compound & symmetry & system & theory & remark & result \\
\hline
cubic Mo & Im-3m & randomly placed Pd atoms on Mo sites, 3.0 for every 100 atomic sites of the perfect crystal & PBEsol & - & minimum Pd–Pd nearest-neighbor distance 2.80 Å; shortest Pd–Mo distance 2.69 Å; minimum Mo–Mo nearest-neighbor distance 2.60 Å \\
Si3N4 on the polar faces of GaN & - & N atom (bonded to 3 Ga at 1.84 to 1.86 Å; 2.6 Å from the defect's centre; 0.9 Å into the GaN from the interface at the N face (000-1) of GaN) at interstitial H (charge -1; 1.0 Å into the amorphous Si3N4 from the interface at the N face (000-1) of GaN) in a stack & PBEsol ΔSCF on HSE06 geometries & atoms' shifts narrowly missed their lab check; one small model of the interface & N 1s BE shift (reference: mean line position inside defect-free GaN) -1.42 eV; initial-state contribution to the N 1s core-level shift relative to the mean line position inside defect-free GaN -1.51 eV; final-state shift ΔE_fin(N 1s) relative to the defect-free GaN interior mean 0.09 eV \\
m-HfO2 & - & Ca_Hf–W_Hf complex, energetically preferred configuration in each charge state & HSE06 & not checked against measurements & relaxation volume in charge state -2 with the Fermi level at the valence band maximum 6.0 Å^3; relaxation volume in charge state -2 with the Fermi level at the conduction band minimum 5.9 Å^3 \\
elementary step AlI3* → AlI2* + I* on IrAl(110) (Al/Ir termination, Ir precoverage 15.6 nm⁻²) & - & lateral cell area: 1.02 nm² & harmonic transition-state theory on RPBE//rev-vdW-DF2 & a bond is so stretched that an adsorbate may be little more than its pieces; an adsorbed state may be short-lived; it may split as it lands; may be too fast, as any rise to the separated fragments isn't counted & log10 of the forward rate constant in s⁻¹ at 200 °C 9.6; log10 of the forward rate constant in s⁻¹ at 300 °C 10.1; log10 of the forward rate constant in s⁻¹ at 400 °C 10.4 \\
short-circuited Mo(110)/wurtzite Al0.67Sc0.33N(0001)/Mo(110) capacitor & - & 8 cation planes thick, ordered alloy with zigzag chains of the rarer cation, bcc Mo strained to fit the film, single domain, with 1/3 F added for each outermost cation at its top interface, polarized away from the top interface & RPBE on r2SCAN+rVV10 geometries & the same calculation in HSE06 missed its lab check; an interface reacted & n-type SBH (polarization away from the interface) 0.95 eV; conduction-band offset from the electrode Fermi level (P toward the interface) 1.23 eV; hole Schottky barrier height with polarization pointing away from the interface 1.96 eV; hole barrier height for polarization directed toward the interface 1.68 eV \\
amorphous indium gallium zinc oxide with an atomic ratio of In:Ga:Zn = 2:1:3 & - & O atom (bonded to 1 In and 3 Zn; 2.79 Å from the defect) at interstitial H (charge -1; as H on metal; nearest metals Zn at 1.7 Å, Zn at 1.7 Å, Zn at 2.6 Å, Zn at 2.7 Å and Zn at 3.0 Å) & LAK on r2SCAN geometries & such values missed their lab check; a learned potential made the glass; usually not the lowest form at this charge; includes a lasting rearrangement of the glass & ¹⁷O quadrupolar coupling constant C_Q -1.69 MHz \\
bare amorphous Al2O3 & - & O atom (bonded to H and C, and to Al of the surface) of intact adsorbed MeOH, coverage 0.90 per nm² & r2SCAN on r2SCAN+rVV10 geometries & one small patch, and a learned potential made the glass; at best metastable, as a reacted form is lower & ground-state QTAIM charge of O -1.31 e; final-state Bader charge of O, including the core-hole charge -0.80 e; extra electrons in the adsorbate's Bader volumes with the core hole relative to the ground state (overestimate of charge transfer) 0.14 \\
amorphous In-Ga-O with In:Ga = 2:1 & - & O atom (bonded to 2 In and 1 Ga; 3.27 Å from the defect) (the lower in shift of 2 such) at an O vacancy holding one H (charge -1; as H on metal; the missing O was bonded to 1 In and 2 Ga; nearest metals In at 1.7 Å, Ga at 1.9 Å, Ga at 2.4 Å, In at 3.2 Å and Ga at 3.4 Å) & r²SCAN & not checked against measurements; a learned potential made the glass; it may ionize in a larger cell; metals trap two of the electrons, and in HSE06 such forms are almost never as stable as charge +1; without the cell's charged background, about 0.2 eV higher per unit of positive charge; with the core hole its sign may differ & initial-state O 1s core-level shift (CLS) from the mean O binding energy in the defect-free film -0.27 eV; ΔE_B(O 1s, initial state) with respect to the same site in the defect-free cell -0.10 eV \\
gaseous trimethylborane (BMe3) & - & B atom (bonded to 3 C), gas phase, single molecule & CCSD(T) with a fixed core hole on r2SCAN+rVV10 geometries & - & B 1s core-level shift with respect to B bound to 3 Cl atoms in gaseous BCl3 -3.96 eV \\
cubic NbC & Fm-3m & Ga_C & r²SCAN & - & QTAIM atomic charge q(Ga) -0.79 e; magnetic moment on the Ga atom 0 μ_B; defect relaxation volume 11.4 Å^3; d_min(Ga-Nb) 2.44 Å \\
bare Ir(111) substrate & - & ordered monolayer of the phosphonic acid C11H25O3P (R-PO(OH)2 → RPO3H* + ½ H2, R = undecyl), 3.93 molecules/nm², 1 per cell & BEEF-vdW on rev-vdW-DF2 geometries & not checked against measurements; a thicker slab probably binds a little more strongly & average reaction energy per adsorbate (uncoated surface and gas as reference, negative = favourable) -1.46 eV \\
amorphous In2O3 & - & O atom (bonded to 4 In; 3.95 Å from the defect) at interstitial H (charge +1; as a hydroxyl; nearest metals In at 2.4 Å, In at 2.7 Å, In at 2.8 Å, In at 2.9 Å and In at 3.7 Å) & r²SCAN & not checked against measurements; a learned potential made the glass; without the cell's charged background, about 0.2 eV higher per unit of positive charge; with the core hole its sign may differ & initial-state O 1s core-level shift (CLS) from the mean O binding energy in the defect-free film -0.57 eV; ΔE_B(O 1s, initial state) with respect to the same site in the defect-free cell 0.06 eV \\